Formula & Symmetry & Functional & Result \\
\hline
tetragonal La$_{2}$RhBi$_{4}$ & P$\bar{4}$m2 & r2SCAN+rVV10 & unscreened Drude ħω_p 3.39 eV; minimum Drude plasma frequency over polarization directions 1.10 eV; energy of the lowest-lying plasmon 12.75 eV; localised surface plasmon Q factor (−ε$_{1}$/ε$_{2}$) for 633 nm light 0.60; solar absorptance of an opaque sample 39 %; T$_{vis}$ of a 10 nm film 49 % \\
BaPd4Ag8 & I4/mmm & r²SCAN & average Ba Bader charge 1.33 e; average Pd Bader charge -0.32 e; average Ag Bader charge 0.00 e \\
orthorhombic RbGa$_{3}$P$_{6}$O$_{20}$ & C222$_{1}$ & r²SCAN & shortest P–O bond length 1.49 Å; shortest Ga–O bond length 1.81 Å; shortest Rb–O bond length 2.97 Å \\
orthorhombic Mg$_{2}$Au$_{9}$Zn$_{3}$ & C222 & r²SCAN & occupation n_5d per Au atom 9.8; occupied Au 5d band center relative to the Fermi level -4.81 eV; occupation n_3d per Zn atom 10; occupied Zn 3d band center relative to the Fermi level -7.76 eV \\